First-principles data

When cubic VCo2Ga (#221) is calculated with DFT-PBEsol, the near-Fermi-level density of states (DOS, window half-width ≈ 0.4 eV) is 0.918 states/eV per atom, the spin polarization near E_F is 32.89 % and the maximum site-projected spin moment is 0.817 μ_B.
We ran DFT-PBEsol on orthorhombic UIrGe2 (#71) and found that its near-Fermi-level density of states (DOS, window half-width ≈ 0.4 eV) is 1.606 states/eV per atom, its spin polarization near E_F is 69.93 % and its maximum site-projected spin moment is 1.988 μ_B.
When trigonal VSn3S4Te4 (#156) is calculated with r²SCAN+rVV10+SOC, the near-Fermi-level density of states (DOS, window half-width ≈ 0.4 eV) is 0.376 states/eV per atom, the maximum site-projected spin moment is 1.617 μ_B and the magnitude of the largest atomic orbital magnetic moment is 0.062 μ_B.
When orthorhombic Ti2CoNiGe2 (#26) is calculated with DFT-PBEsol, the near-Fermi-level density of states (DOS, window half-width ≈ 0.4 eV) is 0.736 states/eV per atom, the modulus of rigidity (Hill average) is 87.92 GPa, the VRH Young's modulus is 226.6 GPa, the polycrystalline Poisson's ratio ν (Hill average) is 0.289, the longitudinal wave velocity of the polycrystalline aggregate is 6.326 km/s and the v_t (polycrystal) is 3.448 km/s.
When orthorhombic ordered Mg0.25Cd0.75TiBi (#38) is calculated with r²SCAN-L (remark: doubtful), the near-Fermi-level density of states (DOS, window half-width ≈ 0.4 eV) is 0.620 states/eV per atom.
We ran DFT-r2SCAN on Ti2Sb (Pnma) and found that its near-Fermi-level density of states (DOS, window half-width ≈ 0.4 eV) is 0.866 states/eV per atom.
We ran DFT-PBEsol on monoclinic Ca3MgGa16 (#6) and found that its near-Fermi-level density of states (DOS, window half-width ≈ 0.4 eV) is 0.221 states/eV per atom.
We ran MS-B86bl on rhombohedral Ti3Cu2AgS8 (#166) and found that its near-Fermi-level density of states (DOS, window half-width ≈ 0.4 eV) is 0.372 states/eV per atom.
When hexagonal ordered Mg6ZnIn1.5Ga0.5 (#174) ((10-10) biaxial strain, ε = +2%) is calculated with DFT-PBEsol, the near-Fermi-level density of states (DOS, window half-width ≈ 0.4 eV) is 0.397 states/eV per atom, the strain energy is 4.387 meV per atom and the mean in-plane stress σ_∥ (positive = tensile) is 1.382 GPa.
We ran HSE12s on orthorhombic La3Rh2ZnGa2 (#46) and found that its near-Fermi-level density of states (DOS, window half-width ≈ 0.4 eV) is 0.605 states/eV per atom.
When orthorhombic Fe2Pd6Au (#69) (ferromagnetic) is calculated with DFT-PBEsol, the near-Fermi-level density of states (DOS, window half-width ≈ 0.4 eV) is 0.829 states/eV per atom, the spin polarization near E_F is -45.71 % and the maximum site-projected spin moment is 3.108 μ_B.
When orthorhombic In4HgTe3 (#69) is calculated with DFT-PBEsol, the near-Fermi-level density of states (DOS, window half-width ≈ 0.4 eV) is 0.536 states/eV per atom.
When trigonal Ba3RuSb2O6 (#164) is calculated with SCAN, the near-Fermi-level density of states (DOS, window half-width ≈ 0.4 eV) is 0.289 states/eV per atom.
We ran OFR2 on tetragonal Fe3Ir4Si (#139) and found that its near-Fermi-level density of states (DOS, window half-width ≈ 0.4 eV) is 0.543 states/eV per atom and its maximum site-projected spin moment is 3.056 μ_B.
When tetragonal Sc3IrRhSn (#139) is calculated with GAM, the near-Fermi-level density of states (DOS, window half-width ≈ 0.4 eV) is 0.590 states/eV per atom.
We ran rVV10 on orthorhombic NbMoSe4 (#59) and found that its near-Fermi-level density of states (DOS, window half-width ≈ 0.4 eV) is 0.601 states/eV per atom, its modulus of rigidity (Hill average) is 24.71 GPa, its VRH Young's modulus is 63.26 GPa and its polycrystalline Poisson's ratio ν (Hill average) is 0.280.
When Mn3Se4 (Fd-3m) is calculated with optB86b-vdW (remark: not the ground state; doubtful: the result may owe much to the strain of another method's geometry), the near-Fermi-level density of states (DOS, window half-width ≈ 0.4 eV) is 0.714 states/eV per atom, the spin polarization near E_F is 14.69 % and the maximum site-projected spin moment is 4.116 μ_B.
We ran HISS on RhCo3Ni2Ga6 (I4/mmm) (on the lattice of RhCo3Ni2Al6) and found that its near-Fermi-level density of states (DOS, window half-width ≈ 0.4 eV) is 0.197 states/eV per atom and its spin polarization near E_F is 1.01 %.
When monoclinic bismuth monosulfide (BiS) (#12) (at p = 3 GPa) is calculated with r²SCAN+D3(BJ), the near-Fermi-level density of states (DOS, window half-width ≈ 0.4 eV) is 0.350 states/eV per atom.
When trigonal Fe2Rh3Ge (#164) is calculated with MS1, the near-Fermi-level density of states (DOS, window half-width ≈ 0.4 eV) is 0.703 states/eV per atom, the spin polarization near E_F is -52.80 % and the maximum site-projected spin moment is 3.270 μ_B.
When trigonal Pd2AuCuSn4 (#162) is calculated with r²SCAN+SOC, the near-Fermi-level density of states (DOS, window half-width ≈ 0.4 eV) is 0.352 states/eV per atom and the relative energy vs. P-3m1 ordering is 9.119 meV per atom.
We ran HSE06+D3(BJ) on triclinic C24H12Cl4N4O2S8 (#2) (at p = 6 GPa) and found that its near-Fermi-level density of states (DOS, window half-width ≈ 0.4 eV) is 0.053 states/eV per atom.
We ran LAK on orthorhombic SiCoGe (#62) and found that its near-Fermi-level density of states (DOS, window half-width ≈ 0.4 eV) is 0.564 states/eV per atom.
When monoclinic CaPdGa (#14) ((100) biaxial strain, ε = +2%) is calculated with DFT-r2SCAN, the near-Fermi-level density of states (DOS, window half-width ≈ 0.4 eV) is 0.383 states/eV per atom, the strain energy is 3.828 meV per atom and the mean in-plane stress σ_∥ (positive = tensile) is 1.420 GPa.